[LDA] monoclinic HgAlInSe4 (space group C2) (remark: doubtful: it includes the strain energy of another functional's geometry): HgIn2Se4–HgAl2Se4 mixing energy (I-4 endmembers as reference) = 2.656 meV atom⁻¹